crystal  space group  theory  result
Mg3ZnSeTe3  R3m  DFT (PBEsol)  atomic volume 30.1 Å³ per atom
Pb2Ge3C  Cm  DFT (PBEsol)  θ_D from elastic constants 233.0 K